indium- and antimony-doped TiO2 anatase (2 In and 2 Sb in place of titanium in 8 formula units) (lowest arrangement found, stress-free, space group P2221, the ideal anatase cell's axes a ≤ b) was studied in PBEsol on r2SCAN+rVV10 geometries (remark: not checked against measurements), where its mean Born dynamical charge of indium in the a direction equals 3.78 e, its average Born dynamical charge of In along b equals 3.78 e, its mean Born effective charge Z*_cc of In equals 3.56 e, its mean Born dynamical charge of titanium in the a direction equals 5.33 e, its average Born dynamical charge of Ti along b equals 5.33 e and its mean Born effective charge Z*_cc of Ti equals 5.22 e.

An O atom (bonded to 1 Ga and 2 Zn; 3.89 Å from the defect) at interstitial H (charge -1; as a hydroxyl; nearest metals Ga at 2.4 Å, Ga at 2.5 Å, Zn at 2.5 Å, Zn at 3.2 Å and In at 3.4 Å) in underdense amorphous InGaZnO4 of density 4.75 g/cm³ was studied in r²SCAN (remark: such values missed their lab check; a learned potential made the glass; metals trap two of the electrons, and in HSE06 such forms are almost never as stable as charge +1; includes a lasting rearrangement of the glass; the sign means little, as η is near 1), where its C_Q (e²qQ/h) of ¹⁷O equals 3.79 MHz and its EFG asymmetry parameter η equals 0.95.

Tetrakis(tert-butoxo)hafnium adsorbed on a full inhibitor layer of acetic acid (bound by AcOH → C2H3O2* + ½ H2; 7.6 per nm²), less one molecule per cell, on bare ruthenium(0001) (1.57 nm² cell, gas at 10 Pa) was studied in transition-state theory on r2SCAN+rVV10 (remark: not checked against measurements; with estimated vibrations), where its log10(θ) at adsorption-desorption equilibrium for the intact molecule, 250 °C, reactions ignored equals -10.6.

the reaction (Cp)* → CHCHCHCHCH* on Rh(111) precovered with 3.0 I per nm² (1.01 nm² cell) was studied in rev-vdW-DF2 (remark: not checked against measurements), where its reaction energy E_rxn, non-interacting separate adsorbates equals 0.49 eV.

a freestanding (100)-oriented tetragonal ZrO2 (P42/nmc) thin film with a thickness of 8 cation layers (indexed on a 3.6 × 3.6 × 5.2 Å cell, with 3 × (O replaced by 2 F) on each face per 37 Å² cell) was studied in r2SCAN on r2SCAN+rVV10 geometries (remark: not checked against measurements), where its bulk energy of the parent phase with respect to monoclinic P21/c bulk equals 79.8 meV per cation.

Within detailed balance with unit sticking on r2SCAN+rVV10//rev-vdW-DF2, NiCp(NO) adsorbed on Ni(111) (remark: the same calculation in rev-vdW-DF2 missed its lab check on binding energies) is found to have a log10 of the desorption rate constant in s⁻¹ at 200 °C of -9.6, a log10 of the desorption rate constant in s⁻¹ at 300 °C of -5.0 and a log10 of the desorption rate constant in s⁻¹ at 400 °C of -1.7.

A H interstitial in 2H-aluminum nitride (net spin 0 μB at charge +1 and 1 μB at charge 0, in a metastable form at charge 0) was studied in DD-r2SCAN (remark: one charge is never the lowest (negative U); such values missed their lab check), where its vertical optical transition energy for electron ionization at q = 0 equals 3.08 eV and its vertical PL energy, valence band hole captured by the defect at q = 0 equals 3.56 eV.

A Ga atom (bonded to 4 O at 1.82 to 1.90 Å) in amorphous Ga-Zn oxide (Ga:Zn = 5:1) (defect-free, quenched sample 2) was studied in HSE06 on r2SCAN geometries (remark: such values missed their lab check; a learned potential made the glass), where its ⁷¹Ga C_Q equals -24.1 MHz.

Gd-doped antipolar orthorhombic Pbca ZrO2 with 6.25% Gd on the cation sites and 1.56% charge-compensating O vacancies on the O sites (clamped to the polar phase's (001) plane at -3% biaxial strain, in its own lowest orientation, one quasi-random Zr30Gd2O63 cell) was studied in PBEsol (remark: not checked against measurements), where its energy relative to the polar orthorhombic Pca2_1 film equals -73.9 meV per formula unit.

the reaction AlCl3* + ScI3* → AlCl3I* + ScI2* on Al/Sc-terminated Al3Sc(111) was studied in harmonic transition-state theory on rev-vdW-DF2 (remark: this method missed its lab check on barriers; only an estimate, as no saddle converged; further bonds break past the saddle), where its log10(k_f/s⁻¹) at 200 °C, per site at unit coverages equals -1.3, its log10(k_f/s⁻¹) at 300 °C, per site at unit coverages equals 1.3, its log10(k_f/s⁻¹) at 400 °C, per site at unit coverages equals 3.0 and its log10 of the reverse rate constant in s⁻¹ at 300 °C, per site at unit coverages equals 13.1.

Within HSE06 + Boltzmann transport with a constant mean free path, hexagonal Cu5Ca in P6/mmm (r2SCAN structure) (remark: the same calculation in r2SCAN missed its lab check) is found to have a 1/(e·abs(mean R_H)) at 295 K of 4.05 ×10²² cm⁻³ and a 295 K Hall mobility per nm of MFP of 1.60 cm²/(V s).

The reaction Si-O + HCl → Si-Cl + H-O of one molecule with one Si-O bond in Si2N2O in non-crystalline form (at one 1.64 Å bond picked as typical, with the attacked Si bonded to 1 O and 3 N, and the leaving O to 2 Si at an angle of 126° to the bond) was studied in r2SCAN on r2SCAN+rVV10 geometries (remark: the same calculation in r2SCAN+rVV10 missed its lab check on reaction energies; a learned potential made the glass; other bonds change too), where its Δ_rE relative to the infinitely separated molecule and glass, negative if exoergic equals 1.53 eV.